Simulation summary

| Formula | Case | Theory | Nb-N distance (bond that the reaction breaks) [Å] | Nb-N Mayer bond order (bond that the reaction breaks) | B-Cl distance (bond that the reaction breaks) [Å] | B-Cl Mayer bond order (bond that the reaction breaks) | Nb-Cl distance (bond that the reaction forms) [Å] | Nb-Cl Mayer bond order (bond that the reaction forms) |
|---|---|---|---|---|---|---|---|---|
| product complex of the gas-phase ligand exchange Nb((CH3)3CN)(N(CH3)2)3 + BCl3 → Nb((CH3)3CN)(N(CH3)2)2Cl + BCl2N(CH3)2 | singlet | ωB97X-D3(BJ) | 2.29 | 0.41 | 4.51 | 0.00 | 2.38 | 0.98 |